Simulation summary

According to PW6B95-D3(BJ)//ωB97X-D3(BJ), the product complex (PC) of the gas-phase protolysis reaction Hf(N(CH3)2)4 + N2H4 → Hf(N(CH3)2)3(NH2NH) + HN(CH3)2 (in the singlet electronic state) (remark: not checked against measurements) has a relative enthalpy at 298 K (vs. separated reactants) of -87.9 kJ mol⁻¹.